Computed values

## vacuum-separated ZrO₂ (001) slab containing 6 cation planes and constructed from the non-centrosymmetric orthorhombic structure (space group Pca2_1), polar axis along c, 1×2 supercell (53 Å²) with 2 OH⁻ adsorbed on the positive surface and 2 H⁺ on the negative surface, 1 Zn substituting for Zr and 1 oxygen vacancy, dopants in the outermost cation layer of the positive polar surface
one-shot HSE06 on r2SCAN+rVV10 orbitals and geometries results
remark: the same calculation in r2SCAN+rVV10 missed its lab check; the doped film is only metastable; the doped film is only metastable with the dopants in the middle; includes a rearrangement of a face with the dopants in the middle
dopant segregation energy referenced to the mid-film site, negative when segregation is favored: -0.234 eV per Zn